Within rev-vdW-DF2, Ti(HI)NI₂* → TiNI₂* + HI* on N/Ti-terminated TiN(100) (remark: this method puts whole depositions too far uphill; a bond is so stretched that an adsorbate may be little more than its pieces) is found to have a Δ_rE for separately adsorbed species of 0.08 eV.
Trimethylaluminium adsorbed on a full inhibitor layer of (dimethylamino)trimethylsilane (bound by SiMe3(NMe2) + H* → SiC3H9* + C2H7N; 2.8 per nm²) on amorphous SiO₂ surface with an OH density of 4.1 nm⁻² (1.45 nm² cell, gas at 10 Pa) was studied in transition-state theory on HSE06-D3(BJ)//r2SCAN+rVV10 (remark: not checked against measurements; one patch of a glass that a learned potential made; the slab has a lower form; with estimated vibrations), where its log10 θ_mol,eq (fractional, non-reactive) at 250 °C equals -6.6.
Within r2SCAN ΔSCF on r2SCAN+rVV10 geometries, a Hf atom (in Cl2Hf; bonded to 2 Cl, and to 2 O of the surface) of the adsorbed product of the step O-H* + O-HfCl3* → (O)2HfCl2* + HCl (earlier: HfCl4 binds at O-H and loses Cl as HCl) on amorphous InGaZnO4 with 6.9 OH per nm² (coverage 0.86 per nm²) (remark: its lab check passed, but had no case like this; one small patch, and a learned potential made the glass; the surface is metastable, as it has a lower form; its calibration, in a metal, may not carry over; the product may have lower forms; less sure for a transition metal in a compound) is found to have a BE(Hf 4f7/2) relative to E_vac of the surface prior to adsorption (single-line experimental calibration) of 20.88 eV.
the gas-phase reaction GeH3(NCO) → GeH2 + HNCO was studied in r2SCAN-D4//PBE0-D3(BJ) (remark: not checked against measurements), where its ΔH_rxn at 298 K equals 196.4 kJ mol⁻¹.